Computed values

compound; symmetry; system; functional; result
W2S3Se; Pmm2, no. 25; +2% uniaxial deformation along [001], cell otherwise fixed; PBE+D3(BJ); lowest ω_opt(Γ) (< 0 if imaginary) 26.48 cm-1
1T-Li2MnO2; -; under uniaxial strain of +0.5% in the [0001] direction; GGA-PBEsol; "largest on-site spin moment 4.419 μ_B; ΔE vs. the undeformed cell 0.041 meV/atom; σ_uniaxial (tensile > 0) 0.711 GPa"
HfWO5; Pc, no. 7; -; GGA-PBE; "lattice parameter a 3.891 Å; b 3.892 Å; c-axis lattice parameter 13.34 Å; mass density 7.389 g/cm³; avg. NN distance rNN 1.892 Å; conventional unit-cell parameter β 100.1 degrees"
cubic KCdF3; Pm-3m; at 6 GPa; PBE0@PBE; calculated smallest valence-to-conduction band gap at the same k-point 8.368 eV